First-principles data

According to GGA-PBEsol, tetragonal ordered Mg0.5Zn2.5Hf2 in No. 123 has a lowest optical phonon at the zone centre (negative if imaginary) of 48.04 cm⁻¹. According to r²SCAN+rVV10, the (001) surface of Cu3ZnAl2 in Imma (12.5 Å film) has a work function of 4.80 eV. According to HSE06, triclinic Sn2Si5C6Ge in No. 1 has a density of states within about 0.4 eV of the Fermi level of 0.083 states/eV per atom. According to GGA-PBEsol, a (0 0 1) slab of monoclinic Co2Pt2Cu3 in No. 12 (d_slab = 11.9 Å) has a surface energy of 2.30 J/m2. According to r²SCAN, a (0001) slab of hexagonal La3Co3Sb in No. 176 (d_slab = 4.2 Å) has a surface energy of 0.95 J/m2. At the HSE06 level, a (1 0 0) slab of tetragonal YTiIr2Al in No. 119 (d_slab = 8.0 Å) (remark: doubtful: it includes the strain energy of another functional's geometry) shows a surface energy of 1.72 J/m2. According to GGA-PBEsol, the (100) surface of ScGeTaO6 in P42nm (7.0 Å film) has an electron affinity of 4.85 eV. According to PET-OMat-S (machine-learned potential), rhombohedral TaNb2Ag6 in No. 166 has a shear modulus (Hill average) of 49.70 GPa, a Young's modulus (Hill average) of 132.4 GPa, a highest zone-centre vibration of the computed cell of 193.7 cm⁻¹, an energy of mixing from NbAg2 and TaAg2 in the P6/mmm structure of -1.401 meV/atom, a Poisson's ratio (Hill average) of 0.332 and a longitudinal speed of sound in a polycrystal of 4.301 km/s. According to r²SCAN, a (1 0 0) slab of tetragonal RbMnSe2 in No. 119 (d_slab = 3.9 Å) has a work function of 4.80 eV. At the TPSSh level, InAl5As6 in R3 shows a calculated widest gap near the Fermi level of 2.250 eV and a calculated gap between filled and empty levels of 2.250 eV. At the r²SCAN level, Sr3MgIn in Cmcm shows a density of states within about 0.2 eV of the Fermi level of 0.636 states/eV per atom. At the r²SCAN level, Sn2Ge8SeS5Te4 in Amm2 (remark: doubtful: the cell and its end members may not have kept one structure) shows an energy of mixing from SnGe4Se3Te2 and SnGe4S3Te2 in the I4mm structure of -1.049 meV/atom.